Calculated properties

Formula & Symmetry & System & Theory & Work function [eV] \\
\hline
ZnCu$_{2}$IrSc$_{4}$ (10$\bar{1}$0) & R$\bar{3}$m, No. 166 & 4.0 Å thin film & PBEsol & 3.24 \\
NbTi$_{2}$CN$_{2}$ (110) & I4mm, No. 107 & 4.3 Å thin film & r²SCAN & 2.85 \\